{"compound": "Ge4Pd3", "space_group": "R-3m", "method": "MACE-MPA-0 (machine-learned potential)", "shear modulus (Hill average) [GPa]": 16.96, "Young's modulus (Hill average) [GPa]": 48.19, "elastic constant C11 [GPa]": 107.1, "elastic constant C12 [GPa]": 96.45, "elastic constant C13 [GPa]": 83.99, "elastic constant C33 [GPa]": 184.1}
{"compound": "IrV9(010)", "space_group": "C2/m", "system": "film 6.3 angstroms in thickness", "method": "r2SCAN", "mean distance to the nearest neighbour [Å]": 2.501, "distance between the film's outermost nuclei [Å]": 4.241, "shortest distance between two atoms [Å]": 2.476}
{"compound": "CoNi2Se4(001)", "space_group": "C2/m", "system": "film 15.9 angstroms in thickness", "method": "r²SCAN+SOC", "density of states within about 0.2 eV of the Fermi level [states/eV per atom]": 0.712}
{"compound": "lead chromate", "space_group": "I4_1/a", "method": "r2SCAN", "hole mass (harmonic mean over directions) [m_e]": 0.994}
{"compound": "PdTiZn2", "space_group": "F-43m", "method": "PBEsol", "volume [Å³/atom]": 14.2}
{"compound": "Co3Mn4Ni", "space_group": "I4/mmm", "method": "PBEsol", "bulk modulus [GPa]": 205}
{"compound": "Bi4CaY3(110)", "space_group": "P2/c", "system": "film 11.2 angstroms in thickness", "method": "PBEsol", "work function [eV]": 4.33}
{"compound": "Pd3V", "space_group": "Pm-3m", "system": "Rh_V defect, 1-in-8 replacement", "method": "r2SCAN", "density of states within about 0.4 eV of the Fermi level [states/eV per atom]": 0.969, "spin polarisation near the Fermi level [%]": 35.34, "largest spin moment on one atom [μB]": 1.899}
{"compound": "Nb2Pd", "space_group": "Fmmm", "system": "(100) surface, 3.6 Å film", "method": "HSE06", "work function [eV]": 3.89}
{"compound": "HfMoO8V2(010)", "space_group": "Cmm2", "system": "film 10.0 angstroms in thickness", "method": "HSE06", "net moment [μB/atom]": 0.28}
{"compound": "S8Sc6Zr", "space_group": "Fm-3m", "system": "V_Sc[0] defect, 30-site supercell", "method": "LDA", "density of states within about 0.4 eV of the Fermi level [states/eV per atom]": 0.458}
{"compound": "NiSe6V2", "space_group": "C2/m", "system": "Sn_V defect, 1-in-6 replacement", "method": "r²SCAN+rVV10+SOC", "density of states within about 0.4 eV of the Fermi level [states/eV per atom]": 0.387}
{"compound": "Ir2Rh3", "space_group": "P21/m", "system": "(010) surface, 7.6 Å film", "method": "HISS+SOC", "remark": "doubtful: it includes the strain energy of another functional's geometry", "surface energy [J/m2]": 3.14}
{"compound": "ordered Ta0.5Nb0.5Cl3Br", "space_group": "C2", "method": "HSE06+D3", "density [g/cm³]": 3.960, "mean distance to the nearest neighbour [Å]": 2.388, "lattice constant a [Å]": 12.47, "lattice constant b [Å]": 6.887, "lattice constant c [Å]": 8.319, "β of the conventional cell [°]": 130.7}
{"compound": "AsSb3Se6", "space_group": "P2_1/m", "method": "r²SCAN+D4", "remark": "doubtful: it includes the strain energy of another functional's geometry", "energy of formation [eV/atom]": -0.21}
{"compound": "ClCs5F4(100)", "space_group": "C2/m", "system": "film 12.5 angstroms in thickness", "method": "HISS", "remark": "doubtful: it includes the strain energy of another functional's geometry", "surface energy [J/m2]": 0.18}
{"compound": "Al3BaMg9", "space_group": "C2/m", "method": "HSEsol", "density of states within about 0.4 eV of the Fermi level [states/eV per atom]": 0.354}
{"compound": "Cu2MgSnTe4", "space_group": "P-42m", "system": "V_Cu[0] defect, 32-atom supercell, referenced to the pure elements", "method": "HSE06", "remark": "doubtful: it includes the strain energy of another functional's geometry", "defect formation energy [eV]": 1.19}
{"compound": "Pd8Cu", "space_group": "I4/mmm", "method": "PET-OMat-S (machine-learned potential)", "energy of formation [eV/atom]": -0.03}
{"compound": "ordered CoZnSn0.5Si0.25Ge0.25", "space_group": "Imm2", "method": "PBEsol", "density of states within about 0.4 eV of the Fermi level [states/eV per atom]": 0.596, "energy of mixing from Co2Zn2SnSi and Co2Zn2SnGe in the Amm2 structure [meV/atom]": 0.727}
{"compound": "AlBa4Ca8Pb3", "space_group": "Cm", "method": "PET-OMat-S (machine-learned potential)", "shear modulus (Hill average) [GPa]": 11.68, "Young's modulus (Hill average) [GPa]": 29.23, "highest zone-centre vibration of the computed cell [cm⁻¹]": 208.4, "energy of mixing from BaCa2Al and BaCa2Pb in the Cmcm structure [meV/atom]": 0.124, "Poisson's ratio (Hill average)": 0.252, "longitudinal speed of sound in a polycrystal [km/s]": 3.011}
{"compound": "Rh4ScZnZr2(11-20)", "space_group": "R-3m", "system": "film 9.0 angstroms in thickness", "method": "r2SCAN", "surface energy [J/m2]": 1.73}
{"compound": "Bi2I2SSe", "space_group": "Pm", "method": "rVV10", "remark": "without LO-TO splitting", "top optical phonon [cm-1]": 227}
{"compound": "Pd5Te(010)", "space_group": "C2/m", "system": "film 4.0 angstroms in thickness", "method": "r2SCAN", "mean distance to the nearest neighbour [Å]": 2.521, "distance between the film's outermost nuclei [Å]": 3.050, "shortest distance between two atoms [Å]": 2.457}
{"compound": "Al6FeMn3Pt2", "space_group": "I4mm", "method": "BEEF-vdW", "remark": "doubtful: it includes the strain energy of another functional's geometry", "energy of formation [eV/atom]": -0.49}
{"compound": "AlAu8(101)", "space_group": "I4/mmm", "system": "film 7.2 angstroms in thickness", "method": "PBEsol", "work function [eV]": 5.07}
{"compound": "Ni3WZn2(110)", "space_group": "P4/mmm", "system": "film 5.6 angstroms in thickness", "method": "vdW-DF-cx", "work function [eV]": 4.67}
{"compound": "Ti3Mn5In", "space_group": "Imm2", "method": "PBEsol", "density of states within about 0.4 eV of the Fermi level [states/eV per atom]": 0.962}
{"compound": "HfMo6Ta5", "space_group": "Immm", "system": "O_i[0] defect, 24-atom supercell, referenced to the pure elements", "method": "r2SCAN", "defect formation energy [eV]": -3.15}
{"compound": "LaPtSn", "space_group": "P31m", "system": "V_La[0] defect, 27-site supercell", "method": "HSE06", "density of states within about 0.4 eV of the Fermi level [states/eV per atom]": 0.310}
{"compound": "Ir3Ni", "space_group": "P-6m2", "method": "MACE-MPA-0 (machine-learned potential)", "volume [Å³/atom]": 13.7}
{"compound": "Mn4MoTi", "space_group": "F-43m", "system": "Ag_Ti defect, 1-in-4 replacement", "method": "LDA (VWN)", "density of states within about 0.4 eV of the Fermi level [states/eV per atom]": 1.352}